Simulation summary

HSEsol run on o-HfO2 (space group Pca21) finished: theoretical smallest valence-to-conduction band gap at the same k-point = 6.226 eV; vs expt.: HfO2 (phase not stated): smallest direct gap = 5.9 eV